A full inhibitor layer of aniline (bound by aniline → C6H6N* + ½ H2) on W (110), bare (1.48 nm² supercell, coverage of 2.7 molecules/nm²) was studied in rev-vdW-DF2//r2SCAN+rVV10 (remark: r2SCAN+rVV10 missed its lab check on layers' densities and losses), where its mean reaction energy per molecule equals -2.38 eV. Within RPBE//r2SCAN+rVV10, a full inhibitor layer of pinacolborane (bound by HBpin → BC6H12O2* + ½ H2) on bare Mo(110) (1.54 nm² cell, 2.6 molecules per nm²) (remark: r2SCAN+rVV10 missed its lab check on layers' densities and losses) is found to have a mean reaction energy per molecule of 0.26 eV. Within r2SCAN+rVV10, a full inhibitor layer of (3-aminopropyl)triethoxysilane (bound by APTES + H* → SiC7H18NO2* + C2H6O) on amorphous HfO2 with 6.7 OH per nm² (1.19 nm² cell, 1.7 molecules per nm²) (remark: this method missed its lab check on layers' densities and losses; one patch of a glass that a learned potential made) is found to have a mean reaction energy per molecule of -1.49 eV. A full inhibitor layer of CF3C2H4SH (bound by CF3C2H4SH → C3H4SF3* + ½ H2) on pristine (100) surface of TiN (1.78 nm² supercell, coverage of 5.6 molecules/nm²) was studied in RPBE//r2SCAN+rVV10 (remark: r2SCAN+rVV10 missed its lab check on layers' densities and losses; its electronic state is in doubt; the full layer is bonded otherwise than a lone molecule), where its mean reaction energy per molecule equals 0.21 eV. Within optB88-vdW//r2SCAN+rVV10, a full inhibitor layer of butanethiol (bound by BuSH → C4H9S* + ½ H2) on Ru(0001), with a quarter layer of O in hcp hollows (2×2) (1.76 nm² cell, 5.7 molecules per nm²) (remark: r2SCAN+rVV10 missed its lab check on layers' densities and losses) is found to have a mean reaction energy per molecule of -1.71 eV. Within ωB97M-V//r2SCAN+rVV10, a full inhibitor layer of butanethiol (bound by BuSH → C4H9S* + H*, opening a bond of the surface) on Si$_{0.5}$Ge$_{0.5}$(100) with Si-OH and Ge-H on every dimer, zigzagging between the two sides of the row (1.22 nm² supercell, coverage of 1.6 molecules/nm²) (remark: r2SCAN+rVV10 missed its lab check on layers' densities and losses; one more molecule would fit; this layer may not form) is found to have a mean reaction energy per molecule of -1.10 eV. A full inhibitor layer of isopropanol (bound by iPrOH → C3H7O* + ½ H2) on Cu (111), bare (1.48 nm² supercell, coverage of 3.4 molecules/nm²) was studied in r2SCAN+rVV10 (remark: this method missed its lab check on layers' densities and losses), where its mean reaction energy per molecule equals -0.67 eV. Within rev-vdW-DF2//r2SCAN+rVV10, a full inhibitor layer of acetic acid (bound by AcOH → C2H3O2* + ½ H2) on bare cubic TaN(100), distorted (1.54 nm² supercell, coverage of 5.2 molecules/nm²) (remark: r2SCAN+rVV10 missed its lab check on layers' densities and losses; its electronic state is in doubt; r2SCAN+rVV10's magnetism here may be an artefact) is found to have a mean reaction energy per molecule of -3.06 eV.